compound & case & method & remark & theoretical band-gap energy (counting any defect levels) [eV] \\
\hline
P42/nmc-phase ZrO2 whose cation sites are 6.25% Bi and whose O sites are 1.56% vacant, the vacancies compensating the dopant & cell and ions relaxed to zero stress, single Zr30Bi2O63 SQS cell & DFT (LDA) & not checked against measurements & 3.14 \\